Simulation summary

[rev-vdW-DF2] rhodium (111) surface with adsorbed PF3, A = 1.01 nm² (remark: a forced packing, past saturation): E_ads per adsorbate at 7.0 nm⁻² (average, negative = bound) = -1.06 eV